crystal, case, theory, remark, energy relative to the polar o-phase (Pca2_1) [meV per formula unit]
"ZrO₂ in the monoclinic P21/c structure with 6.25% O-site vacancies, uncompensated", "Zr₃₂O₆₀ periodic cell, no epitaxial constraint, relaxed lattice", DFT-PBEsol, not checked against measurements, -37.3
tetragonal ZrO₂ in P42/nmc with Ge at 6.25% of the cation sites and uncompensated O vacancies at 3.12% of the O sites, "zero pressure, one Zr₃₀Ge₂O₆₂ SQS", DFT-r2SCAN, the same calculation in r2SCAN+rVV10 missed its lab check, -8.8
tetragonal (P42/nmc) HfO2 with Ga on 18.8% of the cation sites and compensating vacancies on 4.69% of the O sites, "stress-free, one quasi-random Hf26Ga6O61 cell", HSE06 on r2SCAN+rVV10 geometries, "the same calculation in r2SCAN+rVV10 missed its lab check; the tetragonal cell is distorted, and is tetragonal only on average", -50.3
"Pbca Hf₀.₅Zr₀.₅O₂ doped with 6.25% Y on the cation sublattice, with 1.56% charge-compensating plus 1.56% uncompensated vacancies on the O sublattice", "zero pressure, one Hf₁₅Zr₁₅Y₂O₆₂ SQS", DFT-r2SCAN, not checked against measurements, -6.1
Pbcn-phase HfO₂ supercell with substitutional doping of 3.12 V per 100 cations and 1.56 N per 100 anions, "zero pressure, one Hf₃₁VO₆₃N SQS", DFT-r2SCAN, not checked against measurements, 9.1
"B-substituted Pbca ZrO₂ (antipolar orthorhombic), B/(all cations) = 6.25%, compensating O vacancy site fraction = 1.56%", "zero pressure, one Zr₃₀B₂O₆₃ SQS", r2SCAN+rVV10, not checked against measurements, -6.4
"Sc-doped monoclinic HfO₂ (P21/c) with 6.25% of cation sites doped, charge-compensating O vacancies on 1.56% of O sites and uncompensated O vacancies on a further 3.12%", "zero pressure, one Hf₃₀Sc₂O₆₁ SQS", r2SCAN+rVV10, not checked against measurements, -33.6
"HfO₂:La,Al (P21/c monoclinic), La on 6.25% and Al on 6.25% of cation sites, compensating vacancies on 3.12% of O sites", "zero pressure, one Hf₂₈La₂Al₂O₆₂ SQS", DFT-r2SCAN, not checked against measurements; the polar phase is strongly distorted, -30.8